First-principles data

2H-MoS2, nearest-neighbor V_S–H_i pair, 2H phase, experimental lattice constants, charge state +1, C_3v symmetry by HSE06 -> ⟨d(H–Mo)⟩ over 3 Mo neighbors of the defect H 2.051 angstrom